Calculated properties

| Compound | Symmetry | Method | Result |
|---|---|---|---|
| GaRhCl6 | C2/c | the study of doping limits (r2SCAN, against HSE06's band edges) | p-type pinning energy relative to the VBM -0.05 eV; n-type doping limit below the conduction band minimum 0.00 eV; higher of the two doping limits, each measured into the gap from its band edge 0.00 eV |
| NiAs-type MgTe | P6_3/mmc | the study of doping limits (r2SCAN+rVV10, against HSE06's band edges) | p-type pinning energy relative to the VBM -0.37 eV; n-type doping limit below the conduction band minimum -0.55 eV |
| InAl3N4 | Pmn21 | the study of doping limits (r2SCAN, against HSE06's band edges) | p-type pinning energy relative to the VBM 0.18 eV; n-type doping limit below the conduction band minimum -0.54 eV; higher of the two doping limits, each measured into the gap from its band edge 0.18 eV |
| gamma-CuI | - | the study of doping limits (r2SCAN, against HSE06's band edges) | p-type pinning energy relative to the VBM -0.51 eV; n-type doping limit below the conduction band minimum 2.19 eV |
| TlLuS2 | R3m | the study of doping limits (r2SCAN+rVV10, against HSE06's band edges) | p-type pinning energy relative to the VBM -1.10 eV; n-type doping limit below the conduction band minimum 0.37 eV |